Simulation summary

| compound | system | method | Ga 4p share of the orbital emptied by vertical ionization [%] | Ga 4s share of the orbital emptied by vertical ionization [%] | C 2p share of the orbital emptied by vertical ionization [%] | O 2p share of the orbital emptied by vertical ionization [%] | share of the orbital emptied by vertical ionization that lies outside the free atoms' occupied shells [%] | root-mean-square radius of the orbital emptied by vertical ionization [Å] |
|---|---|---|---|---|---|---|---|---|
| gaseous GaMe(dmae) | name: (2-dimethylaminoethoxo)(methyl)gallium | ωB97M-V//ωB97X-D3(BJ) | 35 | 27 | 13 | 9 | 7 | 1.9 |